Crystal; Symmetry; Theory; Reflectance at 450 nm [%]; Reflectance at 550 nm [%]; Reflectance at 633 nm [%]; Reflectance at 650 nm [%]
trigonal Y3HfAl8; P3m1; r2SCAN meta-GGA; 56; 58; 57; 56
orthorhombic LaPdAl; Pnma; r2SCAN meta-GGA; 52; 54; 55; 56
BaPd2GaSn; P4/nmm; r2SCAN meta-GGA; 42; 62; 66; 67
orthorhombic CaAg2SnSe4; Imma; r2SCAN meta-GGA; 30; 34; 31; 30
tetragonal AuPb3; I-42m; r2SCAN meta-GGA; 72; 73; 74; 74
monoclinic Ni2Rh2Zn3; C2/m; r2SCAN meta-GGA; 54; 60; 62; 63
rhombohedral LaCo; R-3m; r²SCAN+rVV10; 53; 56; 52; 52
tetragonal MoMn2PtN; P4/mmm; r2SCAN meta-GGA; 44; 52; 54; 54
orthorhombic TiRhP; Pnma; r2SCAN meta-GGA; 53; 53; 53; 54
orthorhombic NiPd4Pt2; Cmmm; r2SCAN meta-GGA; 68; 72; 76; 76
tetragonal BaRhIrAs2; I-4m2; r2SCAN meta-GGA; 37; 38; 41; 41
rhombohedral Sc2ZrS; R3m; r2SCAN meta-GGA; 46; 49; 54; 55